First-principles data

r²SCAN run on cubic Y3InP4 (Pm-3m, cubic) finished: cell parameter a = 5.665 Å, ρ = 4.615 g/cm^3, mean nearest-neighbour (NN) spacing = 2.833 Å
r²SCAN run on Sr2Tl2NP (Pmmm), at 1 GPa finished: cell parameter a = 4.521 Å, b lattice parameter = 4.950 Å, lattice constant c = 7.335 Å, ρ = 6.363 g/cm^3, mean nearest-neighbour (NN) spacing = 2.572 Å, minimum first-shell distance around Sr = 2.979 Å